crystal & system & method & remark & lower bound on log10 of the oxidized TiN:SiO$_{2}$ uptake-rate ratio at 250 °C & upper limit of log10 of the uptake rate on oxidized TiN over that on SiO$_{2}$ at 250 °C \\
\hline
TiN(111) with a monolayer of O occupying the next N sites and an H:O ratio of 1:3 in that layer, versus amorphous SiO$_{2}$ with 4.1 OH per nm² & initial uptake of tricarbonyl(trimethylenemethane)ruthenium after the inhibitor (dimethylamino)trimethylsilane (100 Pa; a layer with a one-molecule gap in each cell wherever it stays), precursor at 10 Pa & transition-state theory on optB88-vdW//r2SCAN+rVV10 (no better than guessing on published processes) & r2SCAN+rVV10 missed its lab check on sticking probabilities; first steps on ideal surfaces, not a film's selectivity; one patch of a glass that a learned potential made; the limits are for a further step that takes 1 s or no time; the reference surface relaxed to a lower form; the slab has a lower form; this approach missed its lab check on selectivity; uptake on SiO2 is rough; uptake on oxidised TiN is rough & 2.5 & 4.6 \\